Simulation summary

Calculations on SeO$_{2}$(100) on SrCaSi(001) with r2SCAN+rVV10 with HSE06 band edges yield a valence offset (film less substrate) of -2.53 eV and a conduction offset (film less substrate) of 1.64 eV.

Calculations on PtSi on Si(110), with segregated O with r2SCAN meta-GGA yield an interface energy of -0.36 J/m².

With r2SCAN+rVV10, we obtain for Y$_{4}$C$_{5}$(010) on top of Y$_{2}$Ge$_{2}$O$_{7}$(101) (remark: this method failed a lab check: work of separation) a work of separation of 2.74 J/m².

With r2SCAN+rVV10, we obtain for Re(10-10) on top of BaTe$_{3}$(100) a shortest distance across of 2.65 Å and an interface dipole of -0.50 eV.

With r2SCAN+rVV10, we obtain for Rh(111)/Ta-terminated tungsten carbide-type TaN(10−11) a spacing of 2.19 Å.

With r2SCAN+rVV10, we obtain for YMg(110) on top of GdAlO$_{3}$(001) (remark: this method failed a lab check: work of separation) a work of separation of 2.47 J/m².

Calculations on a Fe$_{4}$N(110) contact to Cu$_{3}$VS$_{4}$(110) with r2SCAN+rVV10 with HSE06 band edges (remark: this method failed a lab check: a barrier's change between two metals on one substrate) yield an electron barrier of 0.51 eV and a hole barrier of 1.49 eV.

Calculations on PtTe on 6H-SiC(000-1) with r2SCAN meta-GGA yield an interface energy of 0.67 J/m².